Computed values

Within r2SCAN, IrSb (P63/mmc) is found to have a CIE 1976 lightness of 76, a CIE a* of 1, a colour coordinate b* of 6 and a C*$_{ab}$ of 6.
Within r2SCAN, Y$_2$AuAl (Amm2) is found to have a CIE 1976 lightness of 79, a CIE a* of -5, a colour coordinate b* of 15 and a C*$_{ab}$ of 16.
Ir$_2$Cu (P$\bar{3}$m1) was studied in r2SCAN, where its CIE 1976 lightness equals 87, its CIE a* equals 2, its colour coordinate b* equals 2 and its C*$_{ab}$ equals 2.
HfNb$_4$Mo$_5$ (P4/mmm) was studied in r2SCAN, where its CIE 1976 lightness equals 79, its CIE a* equals 2, its colour coordinate b* equals 2 and its C*$_{ab}$ equals 3.
Within r2SCAN, CrFeNi2 (P4/mmm) is found to have a CIE 1976 lightness of 86, a CIE a* of -1, a colour coordinate b* of 2 and a C*$_{ab}$ of 2.
Within r2SCAN, Mg$_3$Pt (P6$_3$/mmc) is found to have a CIE 1976 lightness of 81, a CIE a* of -1, a colour coordinate b* of -1 and a C*$_{ab}$ of 1.
La$_3$Ni$_2$Sn$_4$ (C2/m) was studied in r2SCAN, where its CIE 1976 lightness equals 75, its CIE a* equals 0.00, its colour coordinate b* equals 3 and its C*$_{ab}$ equals 3.
CaPd$_5$ (P6/mmm) was studied in r2SCAN, where its CIE 1976 lightness equals 83, its CIE a* equals 0.00, its colour coordinate b* equals 5 and its C*$_{ab}$ equals 5.
Ni$_2$Si$_3$ (P6$_3$/mmc) was studied in r2SCAN, where its CIE 1976 lightness equals 70, its CIE a* equals 5, its colour coordinate b* equals -9 and its C*$_{ab}$ equals 10.
Y$_8$GaGe$_5$ (I$\bar{4}$) was studied in r2SCAN, where its CIE 1976 lightness equals 73, its CIE a* equals -1, its colour coordinate b* equals 7 and its C*$_{ab}$ equals 7.
La$_2$Pt$_8$B (Amm2) was studied in r2SCAN, where its CIE 1976 lightness equals 82, its CIE a* equals 1, its colour coordinate b* equals 5 and its C*$_{ab}$ equals 5.
Ba$_2$Zn$_6$Ge$_3$ (P$\bar{6}$2m) was studied in r2SCAN, where its CIE 1976 lightness equals 79, its CIE a* equals -1, its colour coordinate b* equals -2 and its C*$_{ab}$ equals 3.
Within r2SCAN, MoFe4Ni (F-43m) is found to have a CIE 1976 lightness of 81, a CIE a* of 2, a colour coordinate b* of -2 and a C*$_{ab}$ of 3.
Within r2SCAN, CaSc$_3$Pt$_8$ (R3m) is found to have a CIE 1976 lightness of 84, a CIE a* of -1, a colour coordinate b* of 0.00 and a C*$_{ab}$ of 1.
Within r2SCAN, TaRu$_3$ (I4/mmm) is found to have a CIE 1976 lightness of 83, a CIE a* of 0.00, a colour coordinate b* of 1 and a C*$_{ab}$ of 1.
Within r2SCAN, La2RhIrAs2O2 (P-4m2) is found to have a CIE 1976 lightness of 67, a CIE a* of -7, a colour coordinate b* of 0.00 and a C*$_{ab}$ of 7.
Within r2SCAN, Mg$_2$Ir$_5$GeB$_2$ (P4/mbm) is found to have a CIE 1976 lightness of 73, a CIE a* of 0.00, a colour coordinate b* of -2 and a C*$_{ab}$ of 2.
Within r2SCAN, Ba$_3$Ir$_4$Ga$_4$ (I$\bar{4}$3m) is found to have a CIE 1976 lightness of 74, a CIE a* of 1, a colour coordinate b* of 18 and a C*$_{ab}$ of 18.
Within r2SCAN, HfRuPt$_2$ (P4/mmm) is found to have a CIE 1976 lightness of 75, a CIE a* of 1, a colour coordinate b* of -6 and a C*$_{ab}$ of 6.
ZrFe$_2$B$_2$ (I4/mmm) was studied in r2SCAN, where its CIE 1976 lightness equals 78, its CIE a* equals 1, its colour coordinate b* equals 2 and its C*$_{ab}$ equals 2.
Ca$_2$PtGe (Amm2) was studied in r2SCAN, where its CIE 1976 lightness equals 75, its CIE a* equals -3, its colour coordinate b* equals 14 and its C*$_{ab}$ equals 14.
Within r2SCAN+rVV10, K3Tl2PaSe6 (C2/m) is found to have a CIE 1976 lightness of 56, a CIE a* of -1, a colour coordinate b* of 1 and a C*$_{ab}$ of 1.
Ca3AgGe3 (Cmcm) was studied in r2SCAN, where its CIE 1976 lightness equals 74, its CIE a* equals 1, its colour coordinate b* equals -2 and its C*$_{ab}$ equals 2.
Zr6GeTe2 (P-62m) was studied in r2SCAN, where its CIE 1976 lightness equals 82, its CIE a* equals 0.00, its colour coordinate b* equals 16 and its C*$_{ab}$ equals 16.
Within r2SCAN, Ca$_2$Pt$_3$Ge$_4$ (Cmce) is found to have a CIE 1976 lightness of 80, a CIE a* of -1, a colour coordinate b* of 5 and a C*$_{ab}$ of 5.
Within r2SCAN, NbFeRuSn (F$\bar{4}$3m) is found to have a CIE 1976 lightness of 77, a CIE a* of 2, a colour coordinate b* of -3 and a C*$_{ab}$ of 3.
Within r2SCAN, Ni2Ta9S6 (P-62m) is found to have a CIE 1976 lightness of 73, a CIE a* of 4, a colour coordinate b* of 3 and a C*$_{ab}$ of 5.
BaRuSnP (P4/nmm) was studied in r2SCAN+rVV10, where its CIE 1976 lightness equals 73, its CIE a* equals 3, its colour coordinate b* equals 4 and its C*$_{ab}$ equals 6.
Within r2SCAN, Ba$_2$Pd$_7$ZnP$_3$ (I$\bar{4}$m2) is found to have a CIE 1976 lightness of 74, a CIE a* of 2, a colour coordinate b* of 1 and a C*$_{ab}$ of 2.
Ni5GeP (P4/mmm) was studied in r2SCAN, where its CIE 1976 lightness equals 81, its CIE a* equals -1, its colour coordinate b* equals 5 and its C*$_{ab}$ equals 5.
Within r2SCAN+rVV10, LaPdSb$_3$ (Pbcm) is found to have a CIE 1976 lightness of 77, a CIE a* of 1, a colour coordinate b* of 2 and a C*$_{ab}$ of 3.
Within r2SCAN, PdCu$_3$Al$_2$ (Fddd) is found to have a CIE 1976 lightness of 78, a CIE a* of 12, a colour coordinate b* of 3 and a C*$_{ab}$ of 12.